When Al₂BiSb [P-4m2, #115] is calculated with RPBE, the calculated largest energy gap near the Fermi level is 0.839 eV and the calculated electronic gap between occupied and empty levels is 0.839 eV.

When ordered Si₀.₅Sn₀.₅(001) [Pmma, #51] (18.3 Å thick hydrogen-passivated film) is calculated with HSE, the calculated lowest direct band-gap energy E_dir is 0.699 eV.